DFT results

We ran DFT-r2SCAN on ThCN (space group C2/m) and found that its D_calc is 8.38 g/cm³, its energy above the convex hull of competing phases is 31 meV atom⁻¹ and its E_coh per atom is 7.26 eV/atom.
We ran DFT-r2SCAN on trigonal Hf4Zr2PbSnB10 (space group P3m1) and found that its shear modulus of elasticity is 138 GPa and its Young modulus is 326 GPa.